Computed values

| formula | system | method | remark | shift of the onset of the O K-edge absorption (relative to the same atom without the defect) [eV] | shift of the centroid of the O K-edge absorption (relative to the same atom without the defect) [eV] |
|---|---|---|---|---|---|
| amorphous In-Ga-Zn-O (In:Ga:Zn = 4:2:3) | O atom (neighbours In at 2.08 Å (which has 5 O), Zn at 2.17 Å (4 O), In at 2.17 Å (5 O), In at 2.23 Å (6 O); 2.51 Å from the defect) at an O vacancy (charge 0; the missing O was bonded to 1 In, 1 Ga and 2 Zn; nearest metals Ga at 1.5 Å, Zn at 1.7 Å, Zn at 2.1 Å, In at 2.4 Å and Zn at 3.4 Å) | r2SCAN with half a core hole | such values missed their lab check; a learned potential made the glass | -0.34 | -0.26 |